Computed values

MACE-MPA-0 (machine-learned potential) gives Ba₂PSbO₆ in Fm3̄m an atomic volume of 13.8 Å3/atom.

DFT-LDA gives ordered ZnS₀.₅Se₀.₅ in P3m1 (-0.75% isotropic strain within the (0001) plane) an atomic volume of 19.9 Å3/atom.

DFT (PBEsol) predicts that Li2I3 in R-3c has an a of 7.411 Å, a length of lattice vector c of 18.15 Å, a calculated density of 4.554 g/cc and a nearest-neighbor distance averaged over all atoms of 2.834 Å.

DFT (PBEsol) gives CuInTe₂ in R3m a DOS near E_F (about ±0.2 eV) of 0.132 states/eV per atom and an average band velocity magnitude at E_F of 4.094 10⁵ m/s.

MACE-MPA-0 (machine-learned potential) gives Hf2TiCrN4 in P2/m (+3% biaxial strain in the (100) plane, other dimensions held) an E_strained − E_unstrained of 27.48 meV atom⁻¹ and an average of the two in-plane principal stresses (tension taken as positive) of 13.30 GPa.

DFT-LDA gives VPdGe in P4/nmm a DOS near E_F (about ±0.2 eV) of 0.982 states/eV per atom.

DFT-LDA gives Ni3AgBi in P-6m2 an atomic volume of 15.2 Å3/atom.

DFT-LDA gives Co in Fd-3m a maximum local spin moment of 1.648 μB. In the lab, Co (phase not stated) shows an ordered moment of 1.71 μB (for Co, spin moment, 3d plus 4s, neutron diffraction).